Simulation summary

Q: What does r²SCAN+rVV10 give for orthorhombic AgAuS (Cmcm)?
A: The volume is 20.2 Å³ per atom.

Q: What does r²SCAN+rVV10 give for monoclinic ordered K<sub>0.5</sub>Na<sub>0.5</sub>AlS<sub>2</sub> (P2<sub>1</sub>)?
A: The density is 2.20 g/cm³, the energy above competing phases is 39 meV/atom and the cohesive energy is 4.17 eV/atom.

Q: What does PBEsol, at the ground state's structure give for rhombohedral NaLuO<sub>2</sub> (R-3m)?
A: The estimated depth of Ce³⁺'s 5d level below the conduction band is 0.10 eV.

Q: What does HSE06 give for Na2HfF6 (R3)?
A: The volume is 16.2 Å³ per atom.